Computed values

[DFT-PBEsol] hexagonal W2VCN2(11-20) (space group P-6m2, #187), 7.1 Å thick film: electronic density of states near the Fermi level (within about 0.2 eV) = 0.518 states/eV per atom
[DFT (r2SCAN)] hexagonal Mn3Ge(10-11) (space group P63/mmc, #194), 6.0 Å thick film: electronic density of states near the Fermi level (within about 0.2 eV) = 0.684 states/eV per atom, spin polarization near the Fermi level = -35.15 %, largest local magnetic moment (spin contribution) = 4.123 μB
[hybrid DFT (HSE06)] LaNiIn (space group P-62m), (10-10) surface, 12.8 Å film: electronic density of states near the Fermi level (within about 0.2 eV) = 0.644 states/eV per atom
[DFT (r2SCAN)] Ag4Zn (space group C2/m): electronic density of states near the Fermi level (within about 0.2 eV) = 0.258 states/eV per atom
[DFT (LDA)] tetragonal RuTaZr(100) (space group I4mm, #107), 11.1 Å thick film: electronic density of states near the Fermi level (within about 0.2 eV) = 0.803 states/eV per atom
[DFT-PBEsol] Al3IrCa3Si2, film, in (10-10) orientation,, thickness: approx. 12 Å, indexing: ordered cell, substitution: Ba for outermost Ca: electronic density of states near the Fermi level (within about 0.2 eV) = 0.620 states/eV per atom
[DFT (r2SCAN)] V3P (space group I-4), (100) surface, 11.6 Å film: electronic density of states near the Fermi level (within about 0.2 eV) = 0.767 states/eV per atom
[DFT (r2SCAN)] monoclinic PtIrGe2(010) (space group P21/m, #11), 5.5 Å thick film (remark: doubtful): electronic density of states near the Fermi level (within about 0.2 eV) = 0.468 states/eV per atom
[hybrid DFT (HSE06)] rhombohedral Cu2PtRh(11-20) (space group R3m, #160), 4.0 Å thick film: electronic density of states near the Fermi level (within about 0.2 eV) = 0.375 states/eV per atom
[HSE12] tetragonal CuAg4 (space group P4/nmm, #129): electronic density of states near the Fermi level (within about 0.2 eV) = 0.225 states/eV per atom
[hybrid DFT (HSE06)] tetragonal ordered W0.1Mo0.9(110) (space group P4/mmm, #123), 8.9 Å thick film (remark: doubtful): electronic density of states near the Fermi level (within about 0.2 eV) = 0.661 states/eV per atom
[DFT (r2SCAN)] orthorhombic PtMo (space group Pmma, #51): electronic density of states near the Fermi level (within about 0.2 eV) = 0.656 states/eV per atom, Fermi velocity averaged over the Fermi surface = 4.004 10⁵ m/s